## V8Al3Ga (Immm)
r2SCAN results
mean bond length at the Al site for 10-fold coordination: 2.718 angstrom

## V8AlGa3 (Immm)
r2SCAN results
mean bond length at the Al site for 10-fold coordination: 2.706 angstrom